Simulation summary

the learned potential PET-MAD, at its own relaxed structure and not DFT's gives YSc$_{2}$Te$_{2}$Br$_{5}$ (space group #2) a volume V after geometry optimisation with a machine-learned force field of 36.64 Å^3/atom, a formation energy from a machine learning potential at its own optimized geometries of -1.853 eV/atom and an energy relative to competing phases from a machine-learning potential at its own optimized geometries of 24 meV/atom.

the learned potential PET-OMATPES, at its own relaxed structure and not DFT's predicts that CsV2O2F5 (space group I41) has a volume V after geometry optimisation with a machine-learned force field of 18.52 Å^3/atom, a formation energy from a machine learning potential at its own optimized geometries of -2.945 eV/atom and an energy relative to competing phases from a machine-learning potential at its own optimized geometries of 82 meV/atom.

the learned potential PET-OMATPES, at its own relaxed structure and not DFT's gives Na$_{2}$VF$_{4}$ (space group #65) a volume V after geometry optimisation with a machine-learned force field of 13.71 Å^3/atom, a formation energy from a machine learning potential at its own optimized geometries of -2.995 eV/atom and an energy relative to competing phases from a machine-learning potential at its own optimized geometries of 29 meV/atom.

the learned potential PET-MAD, at its own relaxed structure and not DFT's gives Ir3Se5I (space group Cm) a volume V after geometry optimisation with a machine-learned force field of 20.94 Å^3/atom, a formation energy from a machine learning potential at its own optimized geometries of -0.309 eV/atom and an energy relative to competing phases from a machine-learning potential at its own optimized geometries of 69 meV/atom.

the learned potential PET-OMATPES, at its own relaxed structure and not DFT's predicts that NiMnC$_{2}$N$_{2}$ (space group #8) has a volume V after geometry optimisation with a machine-learned force field of 12.35 Å^3/atom, a formation energy from a machine learning potential at its own optimized geometries of 0.146 eV/atom and an energy relative to competing phases from a machine-learning potential at its own optimized geometries of 362 meV/atom.

the learned potential PET-MAD, at its own relaxed structure and not DFT's predicts that Ti2MoZn (space group Fm-3m) has a volume V after geometry optimisation with a machine-learned force field of 15.27 Å^3/atom, a formation energy from a machine learning potential at its own optimized geometries of -0.258 eV/atom and an energy relative to competing phases from a machine-learning potential at its own optimized geometries of -28 meV/atom.

the learned potential PET-MAD, at its own relaxed structure and not DFT's gives Sc6Rh8Pt8Si7 (space group Fm-3m) a volume V after geometry optimisation with a machine-learned force field of 15.18 Å^3/atom, a formation energy from a machine learning potential at its own optimized geometries of -1.091 eV/atom and an energy relative to competing phases from a machine-learning potential at its own optimized geometries of 45 meV/atom.

the learned potential PET-OMat, at its own relaxed structure and not DFT's predicts that NdPdAg4As2 (space group Pmmn) has a volume V after geometry optimisation with a machine-learned force field of 19.47 Å^3/atom, a formation energy from a machine learning potential at its own optimized geometries of -0.429 eV/atom and an energy relative to competing phases from a machine-learning potential at its own optimized geometries of 43 meV/atom.

the learned potential PET-MAD, at its own relaxed structure and not DFT's gives K2CuAuS4 (space group Amm2) a volume V after geometry optimisation with a machine-learned force field of 30.31 Å^3/atom, a formation energy from a machine learning potential at its own optimized geometries of -0.645 eV/atom and an energy relative to competing phases from a machine-learning potential at its own optimized geometries of 83 meV/atom.

the learned potential PET-OMATPES, at its own relaxed structure and not DFT's predicts that Hf4Re5Co3 (space group P63/mmc) has a volume V after geometry optimisation with a machine-learned force field of 15.73 Å^3/atom, a formation energy from a machine learning potential at its own optimized geometries of -0.334 eV/atom and an energy relative to competing phases from a machine-learning potential at its own optimized geometries of 79 meV/atom.

the learned potential PET-OMATPES, at its own relaxed structure and not DFT's gives Sr$_{3}$La$_{3}$Cr$_{2}$N$_{7}$ (space group #146) a volume V after geometry optimisation with a machine-learned force field of 16.53 Å^3/atom, a formation energy from a machine learning potential at its own optimized geometries of -1.163 eV/atom and an energy relative to competing phases from a machine-learning potential at its own optimized geometries of 53 meV/atom.

the learned potential PET-MAD, at its own relaxed structure and not DFT's predicts that KCuHgC3N3 (space group C2/m) has a volume V after geometry optimisation with a machine-learned force field of 20.11 Å^3/atom, a formation energy from a machine learning potential at its own optimized geometries of 0.104 eV/atom and an energy relative to competing phases from a machine-learning potential at its own optimized geometries of 274 meV/atom.

the learned potential PET-OMATPES, at its own relaxed structure and not DFT's gives LaFe$_{5}$As$_{3}$ (space group #11) a volume V after geometry optimisation with a machine-learned force field of 16.14 Å^3/atom, a formation energy from a machine learning potential at its own optimized geometries of -0.354 eV/atom and an energy relative to competing phases from a machine-learning potential at its own optimized geometries of 107 meV/atom.

the learned potential PET-OMATPES, at its own relaxed structure and not DFT's predicts that NaFeAs (space group Pnma) has a volume V after geometry optimisation with a machine-learned force field of 18.06 Å^3/atom, a formation energy from a machine learning potential at its own optimized geometries of -0.241 eV/atom and an energy relative to competing phases from a machine-learning potential at its own optimized geometries of 114 meV/atom.

the learned potential PET-MAD, at its own relaxed structure and not DFT's gives SrAg2Zn2 (space group I4/mmm) a volume V after geometry optimisation with a machine-learned force field of 21.58 Å^3/atom, a formation energy from a machine learning potential at its own optimized geometries of -0.229 eV/atom and an energy relative to competing phases from a machine-learning potential at its own optimized geometries of 23 meV/atom.

the learned potential PET-OMATPES, at its own relaxed structure and not DFT's gives TiFe$_{2}$GaAs (space group #139) a volume V after geometry optimisation with a machine-learned force field of 13.24 Å^3/atom, a formation energy from a machine learning potential at its own optimized geometries of -0.277 eV/atom and an energy relative to competing phases from a machine-learning potential at its own optimized geometries of 217 meV/atom.

the learned potential PET-OMATPES, at its own relaxed structure and not DFT's predicts that EuWO$_{4}$I (space group #12) has a volume V after geometry optimisation with a machine-learned force field of 20.11 Å^3/atom, a formation energy from a machine learning potential at its own optimized geometries of -2.418 eV/atom and an energy relative to competing phases from a machine-learning potential at its own optimized geometries of -3 meV/atom.

the learned potential PET-MAD, at its own relaxed structure and not DFT's gives Tc$_{2}$N (space group #63) a volume V after geometry optimisation with a machine-learned force field of 12.16 Å^3/atom, a formation energy from a machine learning potential at its own optimized geometries of 0.110 eV/atom and an energy relative to competing phases from a machine-learning potential at its own optimized geometries of 327 meV/atom.

the learned potential PET-OMATPES, at its own relaxed structure and not DFT's predicts that UOs$_{2}$Be$_{2}$ (space group #129) has a volume V after geometry optimisation with a machine-learned force field of 14.63 Å^3/atom, a formation energy from a machine learning potential at its own optimized geometries of -0.094 eV/atom and an energy relative to competing phases from a machine-learning potential at its own optimized geometries of 238 meV/atom.

the learned potential PET-MAD, at its own relaxed structure and not DFT's gives K$_{2}$CuSi$_{2}$O$_{6}$ (space group #121) a volume V after geometry optimisation with a machine-learned force field of 14.00 Å^3/atom, a formation energy from a machine learning potential at its own optimized geometries of -2.336 eV/atom and an energy relative to competing phases from a machine-learning potential at its own optimized geometries of 45 meV/atom.

the learned potential PET-OMat, at its own relaxed structure and not DFT's predicts that Tm$_{2}$Ir$_{3}$Cu (space group #166) has a volume V after geometry optimisation with a machine-learned force field of 17.26 Å^3/atom, a formation energy from a machine learning potential at its own optimized geometries of -0.700 eV/atom and an energy relative to competing phases from a machine-learning potential at its own optimized geometries of 35 meV/atom.

the learned potential PET-OMATPES, at its own relaxed structure and not DFT's gives MnCr4GeSe8 (space group F-43m) a volume V after geometry optimisation with a machine-learned force field of 22.11 Å^3/atom, a formation energy from a machine learning potential at its own optimized geometries of -0.845 eV/atom and an energy relative to competing phases from a machine-learning potential at its own optimized geometries of 23 meV/atom.

the learned potential PET-OMATPES, at its own relaxed structure and not DFT's gives MnInPb (space group P4/nmm) a volume V after geometry optimisation with a machine-learned force field of 24.13 Å^3/atom, a formation energy from a machine learning potential at its own optimized geometries of -0.021 eV/atom and an energy relative to competing phases from a machine-learning potential at its own optimized geometries of 55 meV/atom.

the learned potential PET-OMATPES, at its own relaxed structure and not DFT's predicts that TlGd$_{3}$O$_{6}$ (space group #12) has a volume V after geometry optimisation with a machine-learned force field of 14.44 Å^3/atom, a formation energy from a machine learning potential at its own optimized geometries of -2.991 eV/atom and an energy relative to competing phases from a machine-learning potential at its own optimized geometries of 2 meV/atom.